Simulation summary

DFT-HSE06 run on tetragonal ordered In₀.₅Al₀.₅P (P-4m2, #115), substitutional rhodium on the indium site finished: dNN(Rh–P) at q = -1 = 2.31 angstrom, Rh dopant offset from the lattice site at q = -1 = 0.02 angstrom, dNN(Rh–P) at q = -2 = 2.36 angstrom, Rh dopant offset from the lattice site at q = -2 = 0.03 angstrom